Simulation summary

two-atom system of uncharged Se and Y in free space, vs. Ecm, classical scattering on the repulsive part of V(r), lowest state found; scalar-relativistic PBE0 (remark: not checked against measurements); momentum-transport cross section for collisions at 100 eV 4.71 Å²; momentum-transport cross section for collisions at 300 eV 2.85 Å²; momentum-transport cross section for collisions at 1000 eV 1.49 Å²; momentum-transport cross section for collisions at 3000 eV 0.794 Å²
two-atom system of uncharged H and Ir in free space, vs. Ecm, classical scattering on the repulsive part of V(r), lowest state found; scalar-relativistic Hartree-Fock (remark: not checked against measurements); momentum-transport cross section for collisions at 100 eV 1.18 Å²; momentum-transport cross section for collisions at 300 eV 0.593 Å²; momentum-transport cross section for collisions at 1000 eV 0.231 Å²; momentum-transport cross section for collisions at 3000 eV 0.0854 Å²
an isolated pair of neutral La and Hg atoms, lowest electronic state found, classical scattering by the repulsive part of the potential, by centre-of-mass energy; scalar-relativistic r2SCAN (remark: not checked against measurements); momentum-transport cross section for collisions at 100 eV 5.98 Å²; momentum-transport cross section for collisions at 300 eV 3.91 Å²; momentum-transport cross section for collisions at 1000 eV 2.31 Å²; momentum-transport cross section for collisions at 3000 eV 1.30 Å²
two-atom system of uncharged Kr and Ba in free space, vs. Ecm, classical scattering on the repulsive part of V(r), lowest state found; scalar-relativistic PBE0 (remark: not checked against measurements); momentum-transport cross section for collisions at 100 eV 6.03 Å²; momentum-transport cross section for collisions at 300 eV 3.56 Å²; momentum-transport cross section for collisions at 1000 eV 1.87 Å²; momentum-transport cross section for collisions at 3000 eV 0.981 Å²
two-atom system of uncharged Co and W in free space, vs. Ecm, classical scattering on the repulsive part of V(r), lowest state found; scalar-relativistic r2SCAN (remark: not checked against measurements); momentum-transport cross section for collisions at 100 eV 3.89 Å²; momentum-transport cross section for collisions at 300 eV 2.60 Å²; momentum-transport cross section for collisions at 1000 eV 1.54 Å²; momentum-transport cross section for collisions at 3000 eV 0.867 Å²
two-atom system of uncharged Ni and Bi in free space, vs. Ecm, classical scattering on the repulsive part of V(r), lowest state found; scalar-relativistic PBE0 (remark: not checked against measurements); momentum-transport cross section for collisions at 100 eV 4.71 Å²; momentum-transport cross section for collisions at 300 eV 3.06 Å²; momentum-transport cross section for collisions at 1000 eV 1.72 Å²; momentum-transport cross section for collisions at 3000 eV 0.952 Å²
two-atom system of uncharged Cl and K in free space, vs. Ecm, classical scattering on the repulsive part of V(r), lowest state found; scalar-relativistic LDA (remark: not checked against measurements); momentum-transport cross section for collisions at 100 eV 3.45 Å²; momentum-transport cross section for collisions at 300 eV 1.99 Å²; momentum-transport cross section for collisions at 1000 eV 0.878 Å²; momentum-transport cross section for collisions at 3000 eV 0.380 Å²
two-atom system of uncharged Mn and Zr in free space, vs. Ecm, classical scattering on the repulsive part of V(r), lowest state found; scalar-relativistic LDA (remark: not checked against measurements); momentum-transport cross section for collisions at 100 eV 3.48 Å²; momentum-transport cross section for collisions at 300 eV 2.31 Å²; momentum-transport cross section for collisions at 1000 eV 1.33 Å²; momentum-transport cross section for collisions at 3000 eV 0.683 Å²
two-atom system of uncharged P and Tl in free space, vs. Ecm, classical scattering on the repulsive part of V(r), lowest state found; scalar-relativistic LDA (remark: not checked against measurements); momentum-transport cross section for collisions at 100 eV 4.16 Å²; momentum-transport cross section for collisions at 300 eV 2.61 Å²; momentum-transport cross section for collisions at 1000 eV 1.41 Å²; momentum-transport cross section for collisions at 3000 eV 0.714 Å²
two-atom system of uncharged Al and Ni in free space, vs. Ecm, classical scattering on the repulsive part of V(r), lowest state found; scalar-relativistic LDA (remark: not checked against measurements); momentum-transport cross section for collisions at 100 eV 2.76 Å²; momentum-transport cross section for collisions at 300 eV 1.69 Å²; momentum-transport cross section for collisions at 1000 eV 0.820 Å²; momentum-transport cross section for collisions at 3000 eV 0.378 Å²
two-atom system of uncharged Hg and Tl in free space, vs. Ecm, classical scattering on the repulsive part of V(r), lowest state found; scalar-relativistic ωB97M-V (remark: not checked against measurements); momentum-transport cross section for collisions at 100 eV 6.32 Å²; momentum-transport cross section for collisions at 300 eV 4.19 Å²; momentum-transport cross section for collisions at 1000 eV 2.45 Å²; momentum-transport cross section for collisions at 3000 eV 1.41 Å²
an isolated pair of neutral Ru and Re atoms, lowest electronic state found, classical scattering by the repulsive part of the potential, by centre-of-mass energy; scalar-relativistic ωB97M-V (remark: not checked against measurements); momentum-transport cross section for collisions at 100 eV 4.72 Å²; momentum-transport cross section for collisions at 300 eV 3.25 Å²; momentum-transport cross section for collisions at 1000 eV 1.96 Å²; momentum-transport cross section for collisions at 3000 eV 1.11 Å²
two-atom system of uncharged Cs and W in free space, vs. Ecm, classical scattering on the repulsive part of V(r), lowest state found; scalar-relativistic CCSD(T) (remark: not checked against measurements; less sure, as one determinant describes the pair poorly); momentum-transport cross section for collisions at 100 eV 5.96 Å²; momentum-transport cross section for collisions at 300 eV 3.84 Å²
isolated neutral Y–Y diatomic system, vs. Ecm, classical scattering on the repulsive part of V(r), lowest state found; scalar-relativistic MP2 (remark: not checked against measurements); momentum-transport cross section for collisions at 100 eV 5.04 Å²; momentum-transport cross section for collisions at 300 eV 3.13 Å²; momentum-transport cross section for collisions at 1000 eV 1.64 Å²
an isolated pair of neutral Kr and Ag atoms, lowest electronic state found, classical scattering by the repulsive part of the potential, by centre-of-mass energy; scalar-relativistic CCSD(T) (remark: not checked against measurements); momentum-transport cross section for collisions at 100 eV 4.75 Å²; momentum-transport cross section for collisions at 300 eV 3.04 Å²
an isolated pair of neutral F and Re atoms, lowest electronic state found, classical scattering by the repulsive part of the potential, by centre-of-mass energy; scalar-relativistic CCSD(T) (remark: not checked against measurements); momentum-transport cross section for collisions at 100 eV 2.90 Å²; momentum-transport cross section for collisions at 300 eV 1.82 Å²; momentum-transport cross section for collisions at 1000 eV 0.979 Å²; momentum-transport cross section for collisions at 3000 eV 0.485 Å²
two-atom system of uncharged Ar and Te in free space, vs. Ecm, classical scattering on the repulsive part of V(r), lowest state found; scalar-relativistic Hartree-Fock (remark: not checked against measurements); momentum-transport cross section for collisions at 100 eV 4.87 Å²; momentum-transport cross section for collisions at 300 eV 2.86 Å²; momentum-transport cross section for collisions at 1000 eV 1.43 Å²; momentum-transport cross section for collisions at 3000 eV 0.691 Å²
two-atom system of uncharged In and Re in free space, vs. Ecm, classical scattering on the repulsive part of V(r), lowest state found; scalar-relativistic CCSD(T) (remark: not checked against measurements); momentum-transport cross section for collisions at 100 eV 5.59 Å²
two-atom system of uncharged Cu and Mo in free space, vs. Ecm, classical scattering on the repulsive part of V(r), lowest state found; scalar-relativistic ωB97M-V (remark: not checked against measurements); momentum-transport cross section for collisions at 100 eV 3.90 Å²; momentum-transport cross section for collisions at 300 eV 2.45 Å²; momentum-transport cross section for collisions at 1000 eV 1.38 Å²; momentum-transport cross section for collisions at 3000 eV 0.749 Å²
an isolated pair of neutral Cl and Fe atoms, lowest electronic state found, classical scattering by the repulsive part of the potential, by centre-of-mass energy; scalar-relativistic ωB97M-V (remark: not checked against measurements); momentum-transport cross section for collisions at 100 eV 3.00 Å²; momentum-transport cross section for collisions at 300 eV 1.79 Å²; momentum-transport cross section for collisions at 1000 eV 0.927 Å²; momentum-transport cross section for collisions at 3000 eV 0.435 Å²
an isolated pair of neutral Rb and Rh atoms, lowest electronic state found, classical scattering by the repulsive part of the potential, by centre-of-mass energy; scalar-relativistic r2SCAN (remark: not checked against measurements); momentum-transport cross section for collisions at 100 eV 4.58 Å²; momentum-transport cross section for collisions at 300 eV 3.00 Å²; momentum-transport cross section for collisions at 1000 eV 1.70 Å²; momentum-transport cross section for collisions at 3000 eV 0.885 Å²
two-atom system of uncharged Zr and Pd in free space, vs. Ecm, classical scattering on the repulsive part of V(r), lowest state found; scalar-relativistic CCSD(T) (remark: not checked against measurements); momentum-transport cross section for collisions at 100 eV 4.58 Å²; momentum-transport cross section for collisions at 300 eV 3.03 Å²; momentum-transport cross section for collisions at 1000 eV 1.77 Å²; momentum-transport cross section for collisions at 3000 eV 0.943 Å²
two-atom system of uncharged V and Cu in free space, vs. Ecm, classical scattering on the repulsive part of V(r), lowest state found; scalar-relativistic CCSD(T) (remark: not checked against measurements; less sure, as one determinant describes the pair poorly); momentum-transport cross section for collisions at 100 eV 3.20 Å²; momentum-transport cross section for collisions at 300 eV 1.95 Å²; momentum-transport cross section for collisions at 1000 eV 1.04 Å²; momentum-transport cross section for collisions at 3000 eV 0.542 Å²
an isolated pair of neutral Ni and Te atoms, lowest electronic state found, classical scattering by the repulsive part of the potential, by centre-of-mass energy; scalar-relativistic PBE0 (remark: not checked against measurements); momentum-transport cross section for collisions at 100 eV 4.31 Å²; momentum-transport cross section for collisions at 300 eV 2.79 Å²; momentum-transport cross section for collisions at 1000 eV 1.53 Å²; momentum-transport cross section for collisions at 3000 eV 0.810 Å²